First-principles data

evGW0@r2SCAN run on AlGa₂N₄Sc (space group Cmmm) finished: calculated band gap Eg = 1.5 eV
PBEsol+DMFT run on HfNi5 (space group F-43m) finished: calculated band gap Eg = 0.0 eV
GLLB-SC run on Mg3AsClI2 (space group Pm) finished: calculated band gap Eg = 3.7 eV
DFT (PBEsol) run on F₆Li₂MoNa (space group R3̄), +3% uniaxial strain along [0001], other dimensions held finished: calculated band gap Eg = 1.9 eV
hybrid DFT (HSE06) run on Cs₂S₃Si (space group C2/m), -0.75% uniaxial strain along [010] finished: calculated band gap Eg = 4.0 eV
hybrid DFT (HSE06) run on Zn2SeTe (space group P3m1), at 0.5 GPa finished: calculated band gap Eg = 1.5 eV; vs experimental value: ZnSe0.5Te0.5 (alloy, F-43m) at ambient pressure: band gap = 2.3 eV
rev-vdW-DF2+SOC run on MnTaV (space group Imma) finished: calculated band gap Eg = 0.0 eV
HISS run on AlIn₄PSb₄ (space group R3m) (remark: doubtful) finished: calculated band gap Eg = 0.4 eV